Calculated properties

- GeH2 on the bare copper (111) surface, coverage 1.14 per nm², intact: r2SCAN+rVV10 (remark: at best metastable, as a reacted form is lower in r2SCAN+rVV10) length of the shortest adsorbate-to-surface Ge-Cu bond 2.41 angstrom, length of the shortest adsorbate-to-surface H-Cu bond 1.66 angstrom, largest adsorption-induced change in Ge-H bond length 0.144 angstrom